[PBEsol] ScRuCo2C (space group P4/mmm): D(E) averaged from about 0.2 eV below to about 0.2 eV above EF = 0.425 states/eV per atom, spin polarization near EF = -34.29 %, isotropic shear modulus μ (Hill approximation) = 126.3 GPa, Young's modulus E in the Hill approximation = 322.1 GPa, c11 = 420.6 GPa, c12 = 144.7 GPa